DFT results

Formula & Case & Method & Remark & Result \\
\hline
clean Si(001)-(2×1) & reaction AsH2C(CH3)3(g) → AsHC(CH3)3* + H* (dissociative adsorption) at neighbouring atoms of two dimers in one row (bare Si and bare Si), 2.36 nm² supercell & HSE06-D3(BJ)//r2SCAN+rVV10 & r2SCAN+rVV10 missed its lab check on barriers; the path was followed in a higher electronic state & activation barrier from the adsorbed state 0.40 eV; E$_{TS}$ − E(separated reactants) -1.35 eV; reverse barrier 1.21 eV \\
methylated amorphous SiO2 (a model of SiOCH), with 2.8 Si-CH3 and 1.4 OH per nm², carrying the product of O-H* + Mo(NtBu)2(NMe2)2 → O-Mo(NtBu)2(NMe2)* + HNMe2 & reaction Mo(NtBu)2(NMe2)* + H2 → MoH(NtBu)(NHtBu)(NMe2)*, 1.45 nm² cell & ωB97M-V//r2SCAN+rVV10 & not checked against measurements; one patch of a glass that a learned potential made; the reference surface relaxed to a lower form; the slab may have a lower form & E$_{a}$ from the adsorbed state 1.70 eV; energy of the transition state with respect to the separated reactants 1.61 eV; ΔE, separated reactants → adsorbed products -0.22 eV \\